Relaxed structures from a DFT study of one impact of a neutral 25 eV Ar atom on bare Al(100); incident along the normal, on a line that passes 1.06 Å from Al at the top and 1.96 Å from Al at the top

They can include metastable forms, forms that only their symmetry keeps from distorting, and reference structures, such as a clean host or a free molecule. Many lattices were held, and may come from another functional. Learned potentials proposed many of the starting structures, and made any amorphous part.

A slab (115 Al atoms), relaxed in r2SCAN with the first 23 atoms held:
115
Lattice="-11.281 8.4608 0 -2.8203 -14.1013 0 0 0 22" pbc="T T F"
Al -4.23 -12.691 2
Al -7.051 -9.871 2
Al -4.23 -9.871 2
Al -9.871 -7.051 2
Al -7.051 -7.051 2
Al -4.23 -7.051 2
Al -1.41 -7.051 2
Al -12.691 -4.23 2
Al -9.871 -4.23 2
Al -7.051 -4.23 2
Al -4.23 -4.23 2
Al -1.41 -4.23 2
Al -12.691 -1.41 2
Al -9.871 -1.41 2
Al -7.051 -1.41 2
Al -4.23 -1.41 2
Al -1.41 -1.41 2
Al -9.871 1.41 2
Al -7.051 1.41 2
Al -4.23 1.41 2
Al -9.871 4.23 2
Al -7.051 4.23 2
Al -9.871 7.051 2
Al -5.641 -11.281 4.103
Al -2.82 -11.281 4.103
Al -8.461 -8.461 4.103
Al -5.641 -8.461 4.102
Al -2.82 -8.461 4.103
Al -11.281 -5.641 4.102
Al -8.461 -5.64 4.103
Al -5.641 -5.64 4.103
Al -2.82 -5.641 4.103
Al -11.281 -2.82 4.103
Al -8.46 -2.82 4.103
Al -5.641 -2.82 4.103
Al -2.82 -2.82 4.103
Al -11.281 0 4.103
Al -8.461 0 4.103
Al -5.641 0 4.103
Al -2.82 0 4.103
Al 0 0 4.103
Al -11.281 2.82 4.103
Al -8.46 2.82 4.102
Al -5.64 2.82 4.103
Al -11.281 5.641 4.103
Al -8.461 5.641 4.103
Al -4.23 -12.691 6.213
Al -7.051 -9.871 6.213
Al -4.23 -9.871 6.213
Al -9.871 -7.051 6.213
Al -7.051 -7.051 6.213
Al -4.23 -7.051 6.213
Al -1.41 -7.051 6.213
Al -12.691 -4.23 6.213
Al -9.871 -4.23 6.213
Al -7.051 -4.23 6.213
Al -4.231 -4.23 6.213
Al -1.41 -4.231 6.213
Al -12.691 -1.41 6.213
Al -9.871 -1.41 6.213
Al -7.051 -1.41 6.213
Al -4.231 -1.41 6.213
Al -1.41 -1.41 6.213
Al -9.871 1.41 6.213
Al -7.051 1.41 6.213
Al -4.231 1.41 6.213
Al -9.871 4.23 6.213
Al -7.05 4.23 6.213
Al -9.871 7.051 6.213
Al -5.641 -11.281 8.32
Al -2.82 -11.281 8.32
Al -8.461 -8.461 8.319
Al -5.641 -8.461 8.32
Al -2.82 -8.461 8.32
Al -11.281 -5.64 8.32
Al -8.461 -5.641 8.32
Al -5.641 -5.64 8.32
Al -2.82 -5.641 8.32
Al -11.281 -2.82 8.32
Al -8.46 -2.821 8.32
Al -5.641 -2.82 8.32
Al -2.82 -2.82 8.32
Al -11.281 0 8.32
Al -8.46 0 8.32
Al -5.641 0 8.32
Al -2.82 0 8.32
Al 0 0 8.32
Al -11.281 2.82 8.32
Al -8.46 2.82 8.32
Al -5.641 2.82 8.319
Al -11.281 5.641 8.32
Al -8.461 5.64 8.32
Al -4.23 -12.692 10.428
Al -7.051 -9.87 10.429
Al -4.231 -9.872 10.428
Al -9.871 -7.052 10.428
Al -4.23 -7.051 10.428
Al -1.41 -7.051 10.429
Al -7.051 -7.05 10.429
Al -12.691 -4.229 10.429
Al -9.87 -4.231 10.428
Al -7.051 -4.23 10.429
Al -4.231 -4.23 10.428
Al -1.41 -4.231 10.429
Al -12.691 -1.409 10.428
Al -9.871 -1.41 10.428
Al -7.051 -1.41 10.429
Al -4.231 -1.409 10.428
Al -1.41 -1.411 10.429
Al -9.871 1.41 10.428
Al -7.05 1.409 10.429
Al -4.231 1.411 10.428
Al -9.871 4.231 10.428
Al -7.05 4.229 10.429
Al -9.871 7.052 10.428

A slab after an impact (115 Al atoms), relaxed in r2SCAN with the first 23 atoms held:
115
Lattice="-11.281 8.4608 0 -2.8203 -14.1013 0 0 0 22" pbc="T T F"
Al -4.23 -12.691 2
Al -7.051 -9.871 2
Al -4.23 -9.871 2
Al -9.871 -7.051 2
Al -7.051 -7.051 2
Al -4.23 -7.051 2
Al -1.41 -7.051 2
Al -12.691 -4.23 2
Al -9.871 -4.23 2
Al -7.051 -4.23 2
Al -4.23 -4.23 2
Al -1.41 -4.23 2
Al -12.691 -1.41 2
Al -9.871 -1.41 2
Al -7.051 -1.41 2
Al -4.23 -1.41 2
Al -1.41 -1.41 2
Al -9.871 1.41 2
Al -7.051 1.41 2
Al -4.23 1.41 2
Al -9.871 4.23 2
Al -7.051 4.23 2
Al -9.871 7.051 2
Al -5.635 -11.273 4.093
Al -2.821 -11.278 4.108
Al -8.453 -8.457 4.082
Al -5.632 -8.467 4.116
Al -2.815 -8.464 4.105
Al -2.818 -5.662 4.106
Al -14.093 -5.638 4.103
Al -11.294 -5.632 4.106
Al -8.462 -5.643 4.097
Al -5.644 -5.641 4.102
Al -11.291 -2.814 4.082
Al -8.469 -2.818 4.087
Al -5.641 -2.829 4.08
Al -2.813 -2.819 4.084
Al -11.283 0.008 4.083
Al -8.468 0.003 4.09
Al -5.642 0.009 4.083
Al -2.821 0.002 4.09
Al -11.291 2.826 4.096
Al -8.464 2.817 4.091
Al -5.65 2.83 4.091
Al -11.282 5.636 4.096
Al -8.466 5.64 4.08
Al -7.07 -4.217 6.143
Al -4.203 -12.673 6.203
Al -4.207 -9.861 6.223
Al -7.062 -9.84 6.221
Al -7.064 -7.052 6.219
Al -4.226 -7.066 6.219
Al -1.415 -7.05 6.181
Al -9.9 -7.032 6.181
Al -12.693 -4.2 6.225
Al -9.891 -4.223 6.22
Al -4.237 -4.239 6.155
Al -1.418 -4.239 6.219
Al -12.675 -1.419 6.202
Al -9.881 -1.426 6.227
Al -7.045 -1.383 6.16
Al -4.233 -1.397 6.164
Al -1.4 -1.42 6.198
Al -9.873 1.378 6.208
Al -7.064 1.432 6.19
Al -4.235 1.419 6.163
Al -9.877 4.227 6.19
Al -7.073 4.225 6.193
Al -9.874 7.06 6.192
Al -5.671 -11.273 8.202
Al -8.484 -8.405 8.235
Al -8.491 -5.606 8.246
Al -5.708 -5.615 8.166
Al -8.443 -2.833 8.222
Al -5.634 -2.822 8.187
Al -2.828 -2.81 8.241
Al -2.791 0.009 8.234
Al -2.717 -8.472 8.28
Al -11.289 -5.667 8.275
Al -2.902 -5.641 8.335
Al -11.21 -0.029 8.331
Al -8.38 0.01 8.272
Al -5.592 0.028 8.305
Al -11.298 2.825 8.255
Al -8.476 2.818 8.334
Al -5.672 2.852 8.323
Al -11.303 5.61 8.29
Al -8.503 5.643 8.269
Al -11.272 8.408 8.268
Al -11.315 -2.805 8.407
Al -2.844 -11.297 8.477
Al -5.535 -8.439 8.499
Al -9.934 -7.013 10.347
Al -7.161 -6.974 10.349
Al -6.957 -4.224 10.315
Al -9.599 -1.41 10.342
Al -12.577 1.44 10.333
Al -4.186 -13.004 10.443
Al -12.681 -4.351 10.352
Al -1.549 -4.308 10.354
Al -9.857 -4.201 10.395
Al -1.439 -1.596 10.385
Al -6.823 -1.483 10.374
Al -9.788 1.349 10.415
Al -6.984 1.363 10.422
Al -4.182 1.807 10.44
Al -9.993 4.161 10.432
Al -7.235 4.263 10.427
Al -9.899 6.987 10.371
Al -7.365 -9.648 10.462
Al -4.23 -3.341 10.564
Al -4.075 -0.757 10.591
Al -4.805 -10.495 10.676
Al -4.646 -5.894 10.667
Al -3.588 -8.229 10.841
